Calculated properties

* antiperovskite Sc3InC in Pm-3m: PET-MAD-S 1.6 (machine-learned potential) E_form -0.8 eV atom⁻¹
* Fe2ReOsO8 in P21/m: PBE+U E_form -1.7 eV atom⁻¹
* GaB3N2P2 in P-6m2: rVV10 (remark: doubtful: it includes the strain energy of another functional's geometry) E_form 0.1 eV atom⁻¹
* Ti2NiSi6 in I4/mmm: DFT (PBEsol) E_form -0.4 eV atom⁻¹
* CdCoCl4 in C2/m: rev-vdW-DF2 E_form -0.9 eV atom⁻¹
* ZrCoNiSi2 in I-4m2: PET-OMat-S (machine-learned potential) E_form -0.8 eV atom⁻¹
* ordered WS1.25Se0.75 in Pm, Pm configuration, 45% heteroatomic pairs: MACE-MPA-0+D3(BJ) (machine-learned potential) E_form -0.8 eV atom⁻¹
* Ca3La3Sn2 in Pmmm: PET-MAD-S 1.6 (machine-learned potential) E_form -0.5 eV atom⁻¹